{"formula": "reaction Rh(acac)(cod)* → Rh(cyclo[CH2CH2CHCHCH2CHCHCH])(acac)* + H* on Rh(111) precovered with 7.6 O per nm²", "case": "1.57 nm² cell, acac: acetylacetonate, cod: 1,5-cyclooctadiene", "xc": "harmonic transition-state theory on r²SCAN+rVV10//rev-vdW-DF2", "remark": "the same calculation in rev-vdW-DF2 missed its lab check on clean surfaces' barriers; the layer has a lower arrangement that the search missed; the layer rearranges into a higher form than its reference, and a lower one may exist; the search may have missed a lower arrangement of the layer; the slab's lower magnetic state isn't used; may be too fast, as any rise to the separated fragments isn't counted", "log10(reaction probability per collision from the gas) at 300 °C, site blocking by the layer ignored": -0.4}
{"formula": "Ru(CH2CHCHCH2)(CO)3* → Ru(CO)3* + CH2CHCHCH2* on Ru(0001) with 1.9 CH2CHCHCH2/nm² preadsorbed", "case": "cell cross-section 1.59 nm^2", "xc": "harmonic transition-state theory on RPBE//rev-vdW-DF2", "remark": "may be too fast, as any rise to the separated fragments isn't counted", "log10(reaction probability per collision from the gas) at 300 °C, site blocking by the layer ignored": -6.1}
{"formula": "HI* → H* + I* on CH2CHCH2-precovered Mo(110) (2.7 CH2CHCH2/nm²)", "case": "cell cross-section 1.12 nm^2", "xc": "harmonic transition-state theory on r²SCAN+rVV10//rev-vdW-DF2", "remark": "the same calculation in rev-vdW-DF2 missed its lab check on clean surfaces' barriers; any barrier to entering the layer is left out", "log10(reaction probability per collision from the gas) at 300 °C, site blocking by the layer ignored": 0.0}
{"formula": "reaction Ir(EtCp)(chd)* → Ir(EtCp)* + chd* on Ir(111) precovered with 7.4 O per nm²", "case": "1.61 nm² cell, chd: 1,3-cyclohexadiene", "xc": "harmonic transition-state theory on rev-vdW-DF2", "remark": "this method missed its lab check on clean surfaces' barriers; any barrier to entering the layer is left out; DFT didn't follow the whole path; may be too fast, as any rise to the separated fragments isn't counted", "log10(reaction probability per collision from the gas) at 300 °C, site blocking by the layer ignored": -6.1}
{"formula": "reaction AlH3(N(CH3)3)* → AlH3* + N(CH3)3* on Al-terminated γ-TiAl(110) precovered with 8.8 Cl per nm²", "case": "cell cross-section 1.37 nm^2", "xc": "harmonic transition-state theory on r²SCAN+rVV10//rev-vdW-DF2", "remark": "the same calculation in rev-vdW-DF2 missed its lab check on clean surfaces' barriers; the layer has a lower arrangement that the search missed; the surface itself rearranges; counts from the reactant's rearranged layer; the search may have missed a lower arrangement of the layer; may include a further rebuilding of the surface; the layer is metastable; only an estimate, as no saddle converged; the slab's lower magnetic state isn't used; may be too fast, as any rise to the separated fragments isn't counted", "log10(reaction probability per collision from the gas) at 300 °C, site blocking by the layer ignored": 0.0}